Calculated properties

Al₈Cu₂Ni₅Ir [Cmmm, no. 65], biaxially strained by -1% in the (001) plane / PBEsol / longest Cu bond length in the first coordination shell 2.523 Å / lattice strain perpendicular to the (001) planes 0.713 %